Simulation summary

Sr3CoGe5O14 (P321) was studied in PBE+U, where its net magnetic moment μ equals 0.13 μB per atom.